DFT results

monoclinic HfO2 (P21/c), Sc on Hf's site next to a vacancy of O, charge 0, spin 1/2, on the O site with 3 Hf at a mean 2.08 Å, about C1 symmetry / r2SCAN on HSE06 geometries / net spin on all the Hf atoms: 0.52 electrons / net spin on all the O atoms: 0.32 electrons / net spin on all the Sc atoms: 0.16 electrons